{"compound": "hafnium oxide (HfO2)", "system": "(001)-oriented film, thickness ~10 Å, S replacing the outermost O atoms", "method": "DFT (PBE)", "electron affinity (EA) [eV]": 4.33}
{"compound": "tetragonal Si2GeSn", "space_group": "P-4m2", "system": "Pb substituting for Sn, +2.4% equibiaxial strain parallel to (001), Pb doping level 12.5%", "method": "DFT-LDA", "lattice parameter a [Å]": 4.144, "c-axis lattice parameter [Å]": 5.648, "average distance from the impurity site to the 4 nearest atoms [Å]": 2.615, "change in average atomic volume [%]": 0.398}
{"compound": "PtPdNi2Si4", "space_group": "Pm", "method": "PET-OMat-S (machine-learned potential)", "formation energy [eV per atom]": -0.53}
{"compound": "gold (Au)", "system": "(111) facet, 11.8 Å thick", "method": "DFT (PBEsol)", "surface energy σ [J/m^2]": 0.96, "measured": "Au (fcc, Fm-3m): mean surface energy = 1.4 J/m² (solid surface tension)"}
{"compound": "hexagonal SnSiC2", "space_group": "P63mc", "method": "rSCAN", "remark": "doubtful: it includes the strain energy of another functional's geometry", "formation energy [eV per atom]": 0.35}
{"compound": "potassium (K)", "system": "(001)-oriented film, thickness ~8 Å, Pb replacing the outermost K atoms", "method": "DFT (PBEsol)", "average nearest-neighbor distance ⟨dNN⟩ [Å]": 3.195, "distance between the outermost atomic planes [Å]": 2.832, "distance from a substituted site to the nearest host atom in the film [Å]": 3.921}
{"compound": "tetragonal CaPbMo2O8", "space_group": "I-4", "method": "SCAN", "remark": "doubtful: it includes the strain energy of another functional's geometry", "formation energy [eV per atom]": -2.40}
{"compound": "rhombohedral bismuth", "method": "DFT (r2SCAN)", "lattice parameter a [Å]": 4.535, "c-axis lattice parameter [Å]": 12.36, "measured": "a = 4.55 Å (hexagonal axes)"}